DFT results

SiI2 (P-3m1, No. 164); r2SCAN+rVV10; net spin moment 0.00 μB per atom
Sb4As2Te3 (R-3m, No. 166); r2SCAN+D4; net spin moment 0.00 μB per atom
yttrium platinum bismuth antimonide Y2PtBiSb (P-6m2, No. 187); r2SCAN+D4; net spin moment 0.00 μB per atom
Mg-Mn compound MgMn7 (Im-3m, No. 229); r²SCAN; net spin moment 0.53 μB per atom
Ni2MnSe3 (Pmmn); r2SCAN+rVV10; net spin moment 0.00 μB per atom
Ca-Zn-Sn compound CaZnSn2 (P3m1, No. 156); r²SCAN; net spin moment 0.00 μB per atom
vanadium oxide V2O5 (P4/nmm, No. 129); r2SCAN+U+rVV10; net spin moment 0.00 μB per atom
nickel gallium oxide Ni2Ga2O5 (Pmma, No. 51); r2SCAN+U; net spin moment 0.00 μB per atom
SO2 (Aea2); r2SCAN+rVV10; net spin moment 0.00 μB per atom
scandium rhodium antimonide Sc2RhSb (Cmcm, No. 63); r²SCAN; net spin moment 0.00 μB per atom
Fe2TeI3 (P3m1, No. 156); HSE06; net spin moment 0.00 μB per atom
Li7P3S11 (P-1, No. 2); r2SCANh; net spin moment 0.00 μB per atom
GeS2 (I-42d); r2SCAN+rVV10; net spin moment 0.00 μB per atom
calcium aluminum carbide CaAlC2 (P-31m, No. 162); r2SCAN+rVV10 (remark: the magnetic order is undecided); net spin moment 0.05 μB per atom
La5Sb4P (R-3m); r2SCAN+rVV10; net spin moment 0.00 μB per atom
LaMn2Al2B (P4/mmm); r²SCAN; net spin moment 0.00 μB per atom